crystal	symmetry	case	method	remark	result
BST50 (BaSrTi2O6)	#160	-	DFT (r2SCAN)	doubtful: it includes the strain energy of another functional's geometry	heat of formation -3.46 eV/atom
orthorhombic manganese phosphide(001) surface	#62	11.7 Å film	DFT-PBE	-	E_surf 1.95 J/m2